First-principles data

r²SCAN run on Pt2Pd2Sn in C2/m, No. 12 finished: volume = 15.9 Å³ per atom
r²SCAN run on La5YP2S4 in P1, No. 1 finished: volume = 25.5 Å³ per atom